compound  symmetry  theory  compression modulus [GPa]
hexagonal TlSc₂C  P6₃/mmc, no. 194  r2SCAN+rVV10  93
stannite SnHgCu₂Te₄  -  r2SCAN  49
AlZr₂C MAX phase  -  r2SCAN  132
Ti5Al2CN2  R-3m  r2SCAN  170
hexagonal GaFe₃Ta₂  P6₃/mmc, no. 194  r2SCAN  188
orthorhombic Ag₃Ba₄Li  Pmm2, no. 25  r2SCAN+rVV10  20
SrCa2Lu6O12  P-6  r2SCAN  134
rhombohedral Ca₄GeO₆  R-3c, no. 167  r2SCAN  123
cubic FeV₃  Pm-3n, no. 223  r2SCAN  182
monoclinic GaZnCuSe₃  Cm, no. 8  r2SCAN+rVV10  71
orthorhombic Ag₃Sc  Pmmn, no. 59  r2SCAN  99
NdGeSi  Imma  r2SCAN  77